First-principles data

At the r2SCAN for the defects, against the other code's G0W0 band edges level, RbNa2NbO4 (rubidium sodium niobium oxide) [I-42m] shows an n-type pinning energy below the G0W0 conduction band minimum of 0.28 eV.
At the r2SCAN for the defects, against the other code's G0W0 band edges level, Y3GaO6 (yttrium gallium oxide) [Cmc2_1] shows an n-type pinning energy below the G0W0 conduction band minimum of 0.91 eV.